1. TiHf2CN2 (I4mm), on the lattice of TiNb2CN2: LDA (VWN) electronic density of states near the Fermi level (within about 0.2 eV) 0.297 states/eV per atom
2. Ag4HClBr2 (P2/m, #10): SevenNet-0 (machine-learned potential) (remark: without LO-TO splitting) ω_max(Γ) 1334 cm⁻¹
3. indium gallium aluminum arsenide In3Ga2AlAs6 (Pmm2, #25): DFT (r2SCAN) lowest q = 0 optical phonon frequency ν_opt (minus sign if imaginary) 43.75 cm⁻¹, lattice thermal conductivity at 300 K, averaged over x, y and z 15.91 W/(m K), average lattice thermal conductivity of the isotopically pure crystal at 300 K 15.98 W/(m K)
4. Ta-Co-Ir-Al compound TaCoIrAl (Pmmm, #47), at the lattice parameters of TaRuIrAl: HSEsol magnetization M 0.42 μB per atom
5. Cd3Zn4Se7 (R3m): DFT (r2SCAN) lowest q = 0 optical phonon frequency ν_opt (minus sign if imaginary) 21.17 cm⁻¹
6. Ni2GeO4 (Fd-3m), +2% biaxial strain in the (001) plane, other dimensions held: hybrid DFT (HSE06) lowest q = 0 optical phonon frequency ν_opt (minus sign if imaginary) 150.3 cm⁻¹
7. scandium carbide Sc4C3 (I-43d, #220): DFT (r2SCAN) formation energy from the elements -0.71 eV per atom
8. FePtNi (I4mm): PET-OMat-S (machine-learned potential) lowest q = 0 optical phonon frequency ν_opt (minus sign if imaginary) 125.4 cm⁻¹
9. aluminum hafnium nitride AlHf4N4 (I4/m, #87): DFT (LDA) electronic density of states near the Fermi level (within about 0.2 eV) 0.434 states/eV per atom
10. FeB-type manganese monoboride, -1% (100) biaxial strain: TM electronic density of states near the Fermi level (within about 0.2 eV) 0.448 states/eV per atom, spin polarisation in the vicinity of the Fermi level 32.56 %, max. atomic spin moment m_s 2.000 μ_B
11. Au-Cu compound Au7Cu (Fm-3m, #225): MACE-MPA-0 (machine-learned potential) Hill shear modulus 22.23 GPa, VRH Young's modulus 63.15 GPa, C11 151.3 GPa, C12 123.6 GPa, C44 30.49 GPa, Poisson's ratio (Hill) 0.421
12. AlCaAsO (P63mc, #186): DFT (PBEsol) (remark: without LO-TO splitting) ω_max(Γ) 769 cm⁻¹